r2SCAN meta-GGA run on TiVW2 (space group Cmmm) finished: volume = 15.3 Å³ per atom
DFT (PBEsol) run on ordered Ge₀.₇₅Si₀.₂₅O₂ (space group #47) (remark: without LO-TO splitting) finished: maximum zone-center phonon frequency (no LO-TO splitting) = 859 cm-1
SevenNet-l3i5+D3(BJ) (machine-learned potential) run on GeInSbSe (space group #156) finished: volume = 28.4 Å³ per atom
DFT (PBEsol) run on Cd₃LiCsO₄ (space group #8) finished: incompressibility = 74 GPa
DFT (PBEsol) run on Co2AlGe (space group P4/mmm) finished: E_form = -0.40 eV atom⁻¹
HSE06 hybrid DFT run on TiHfN₂S (space group #107), (001) biaxial strain, ε = +0.5% finished: lattice parameter a = 3.889 angstrom, unit cell dimension c = 12.10 angstrom, volumetric mass density = 5.197 g/cm³, average distance from each atom to its closest neighbor = 2.090 angstrom, distance from titanium to the closest atom in its first coordination shell = 2.042 angstrom, largest Ti–ligand distance in the first coordination shell = 2.225 angstrom
DFT (PBEsol) run on RbLiCl2 (space group P4/nmm) finished: E_form = -1.94 eV atom⁻¹
DFT (PBEsol) run on Cu₄Ca₄SbAs₃ (space group #107), under an applied pressure of 5 GPa finished: lowest optical phonon frequency at Γ (imaginary shown as negative) = 73.88 cm-1
PET-OMat-S (machine-learned potential) run on Ru₃Ti₂Y (space group #123) finished: C44 = 57.82 GPa, VRH Poisson's ratio = 0.313, longitudinal wave velocity of the polycrystalline aggregate = 5.553 km s⁻¹, polycrystalline shear wave velocity = 2.894 km s⁻¹, Θ_D (elastic) = 380.8 K
SOGGA run on HfZr₂N₃ (space group #71), constrained to the Zr₂NbN₃ lattice finished: density of states N(E) averaged over approximately E_F ± 0.2 eV = 0.303 states/eV per atom
r2SCAN meta-GGA run on Li3Lu2ScS6 (space group P-31m) finished: lowest optical phonon frequency at Γ (imaginary shown as negative) = 74.67 cm-1, average high-frequency dielectric constant = 5.733, polarization-averaged long-wavelength refractive index = 2.394, birefringence Δn (n_e − n_o) = -0.272
r2SCAN meta-GGA run on Pb₂TiBaO₆ (space group #99) finished: E_form = -2.20 eV atom⁻¹